First-principles data

DFT-r2SCAN run on largely disordered Tl3Ru gate electrode on alumina, interfacial oxygen 7 nm⁻² (remark: a learned potential made the glass) finished: work function Φ of the detached electrode = 4.150 eV
DFT-r2SCAN run on crystalline Ti3Hf gate electrode on zirconia, interfacial oxygen 7 nm⁻² (remark: a learned potential made the glass; this method failed its lab check) finished: effective work function = 3.508 eV
DFT-r2SCAN run on calcium/zinc oxide (000-1) metal-semiconductor junction finished: energy per unit interface area = -7.11 J m⁻²
a dielectric-dependent hybrid + SOC run on junction between calcium zirconate and LaSc0.75Al0.25O3, strained to BaTiO3 (001) finished: valence band offset (CaZrO3 relative to LaSc0.75Al0.25O3) = -0.535 eV, calculated band gap of CaZrO3 = 6.174 eV, calculated band gap of LaSc0.75Al0.25O3 = 6.280 eV
DFT-r2SCAN run on YCu5/germanium(110) metal-semiconductor junction finished: energy per unit interface area = 0.33 J m⁻²
r²SCAN+rVV10 run on rhombohedral antimony(0001)/orthorhombic chrome carbide (001) finished: interfacial work of separation = 1.72 J m⁻², closest atomic contact across the interface = 2.51 Å, contact potential difference Φ(Sb) − Φ(Cr3C2) = -0.73 eV
dielectric-dependent PBE0 run on Sr0.6Hf0.4O1.4 gate dielectric on silicon (remark: a learned potential made the glass; this method failed its lab check) finished: calculated E_g of the dielectric = 5.570 eV
r²SCAN+rVV10 with HSE06 band edges run on rhombohedral IGZO(11-20)/chalcopyrite-type CuPN2(100) interface finished: valence band offset (InGaZnO4 relative to CuPN2) = -1.65 eV, conduction band offset (InGaZnO4 relative to CuPN2) = -1.96 eV